Calculations on the fragmentation of surface-bound Zr(CH₂)(CH₃) into Zr(CH₃) and CH₂ adsorbates on ZrSi₂(021) (Si as the terminating layer, unit cell edges c < a < b) with rev-vdW-DF2 (remark: the barrier may be too low, as DFT didn't follow the whole path) yield a Zr-C distance in the transition state (breaking bond) of 3.19 Å, a magnitude of the transition state's imaginary frequency (rigid slab) of 38 cm-1, a net Bader charge on the adsorbate in the transition state of -0.10 e and a zero-point correction to the forward barrier of 0.03 eV.